First-principles data

1. Cl-adatom defect on free-standing monolayer GeS in the puckered phase: rev-vdW-DF2 (remark: not checked against measurements) binding energy of the free neutral atom to the sheet (positive if bound) 2.15 eV
2. single hydrogen atom adsorbed on a suspended SnO monolayer: rev-vdW-DF2 (remark: not checked against measurements) binding energy of the free neutral atom to the sheet (positive if bound) 1.23 eV
3. an adatom of H on the S face on free-standing monolayer WSSe (Janus 2H): rev-vdW-DF2 (remark: the same atoms are lower as another defect; not checked against measurements) binding energy of the free neutral atom to the sheet (positive if bound) 0.60 eV
4. Sb adatom on free-standing penta-PdSe2 monolayer: r2SCAN+rVV10 (remark: not checked against measurements) binding energy of the free neutral atom to the sheet (positive if bound) 1.90 eV
5. single H adatom on a freestanding 1T-SnSe2 monolayer: r2SCAN+rVV10 (remark: depends on the cell's size; not checked against measurements) binding energy of the free neutral atom to the sheet (positive if bound) 1.64 eV
6. single C adatom on a freestanding 1T-SnS2 monolayer: rev-vdW-DF2 (remark: the same atoms are lower as another defect; not checked against measurements) binding energy of the free neutral atom to the sheet (positive if bound) 3.81 eV
7. platinum interstitial embedded in the layer of an unsupported 2H-WSe2 monolayer: r2SCAN+rVV10 (remark: the same atoms are lower as another defect; not checked against measurements) binding energy of the free neutral atom to the sheet (positive if bound) 1.69 eV
8. silicon interstitial embedded in the layer of an unsupported 2H-MoSe2 monolayer: rev-vdW-DF2 (remark: the same atoms are lower as another defect; not checked against measurements) binding energy of the free neutral atom to the sheet (positive if bound) 1.41 eV